transition-state theory on optB88-vdW//r2SCAN+rVV10 run on bare (001) face of TiSi₂ in the C54 structure (Strukturbericht notation), reaction MoCp2H2 → C10H11Mo* + H* (by C-H scission, with further changes of bonds; MoCp2H2 = bis(cyclopentadienyl)dihydridomolybdenum), lateral cell area 1.57 nm², under 10 Pa of gas (remark: r2SCAN+rVV10 missed its lab check on sticking probabilities; a higher saddle may lie on the way; assumes that the H is carried off; other bonds change too; the adsorbed molecule has a nearly broken bond; the slab has a lower form; with estimated vibrations) finished: log10(r_net / s⁻¹) per site at 150 °C, competing reactions neglected = 4.2, log10(r_net / s⁻¹) per site at 250 °C, competing reactions neglected = 4.2, log10(r_net / s⁻¹) per site at 350 °C, competing reactions neglected = 4.1, log10(r_net / s⁻¹) per site at 450 °C, competing reactions neglected = 4.1
r2SCAN + SOC + Boltzmann transport with a constant relaxation time run on TiRuP in #189, r²SCAN geometry (remark: the same calculation in r2SCAN missed its lab check on Hall coefficients for a constant mean free path; a component's sign depends on the scattering that is assumed; so anisotropic that a polycrystal's value can lie far from the mean) finished: low-field ordinary Hall constant at 295 K for a field applied along the a direction (positive if hole-like) = -1.13 ×10⁻¹⁰ m³/C, low-field ordinary Hall coefficient RH at 295 K for B ∥ c = 13.8 ×10⁻¹⁰ m³/C, ordinary Hall coefficient R0 in the weak-field limit at 295 K, averaged over directions (negative for electron-like carriers) = 3.85 ×10⁻¹⁰ m³/C
transition-state theory on HSE06-D3(BJ)//r2SCAN+rVV10 run on amorphous SiO₂ surface with an OH density of 4.1 nm⁻², ZrCl4 adsorbed on a full inhibitor layer of (dimethylamino)trimethylsilane (bound by SiMe3(NMe2) + H* → SiC3H9* + C2H7N; 2.8 per nm²), less one molecule per cell,, 1.45 nm² supercell (remark: not checked against measurements; one patch of a glass that a learned potential made; the slab has a lower form; with estimated vibrations) finished: Arrhenius Ea for molecular desorption at 250 °C = 1.00 eV, log10(k_des/s⁻¹) for molecular desorption at 150 °C = 5.4, log10(k_des/s⁻¹) for molecular desorption at 250 °C = 7.7, log10(k_des/s⁻¹) for molecular desorption at 350 °C = 9.3
transition-state theory on r2SCAN+rVV10 run on bare W(110) slab, Mo(CO)6 adsorbed on a full inhibitor layer of octylphosphonic acid (bound by OctPO3H2 → PC8H18O3* + ½ H2; 5.4 per nm²), less one molecule per cell,, 1.48 nm² supercell (remark: not checked against measurements; the reference layer relaxed to a lower form; with estimated vibrations) finished: Arrhenius Ea for molecular desorption at 250 °C = 0.43 eV, log10 of the pre-exponential factor for molecular desorption in s⁻¹ at 250 °C = 16.4, log10(k_des/s⁻¹) for molecular desorption at 150 °C = 11.3, log10(k_des/s⁻¹) for molecular desorption at 250 °C = 12.3, log10(k_des/s⁻¹) for molecular desorption at 350 °C = 13.0